Calculated properties

monoclinic W<sub>4</sub>Se<sub>5</sub>S<sub>3</sub> (space group No. 8), neutral S on the W site (S<sub>W</sub>) (site 4 of 4), 24-atom cell by HSE03 → calculated widest gap near the Fermi level 0.386 eV, calculated gap between filled and empty levels 0.143 eV
Ge2Si3 (space group Imm2), Ga substituting for Ge (site 2 of 4), 1 in 12 by PBEsol (remark: doubtful) → substitution energy 0.53 eV